The Sc_In defect in c-indium oxide (charge +1, spin 1/2, on the In site with 6 O at a mean 2.19 Å, about C1 symmetry, nucleus: In with 6 O at 2.13 to 2.30 Å, 4.87 Å from the atom with the most spin) was studied in hybrid DFT (HSE06), where its CQ(¹¹⁵In) equals -96.9 MHz, its asymmetry parameter of the electric-field-gradient (EFG) tensor equals 0.88, its spin-up minus spin-down electron count in the atom's Voronoi cell equals -0.001 electrons, its s contribution to the site's PAW-sphere spin magnetisation equals -0.002 electrons, its p contribution to the site's PAW-sphere spin magnetisation equals -0.001 electrons and its d-orbital spin population in the atom's PAW sphere equals 0.002 electrons.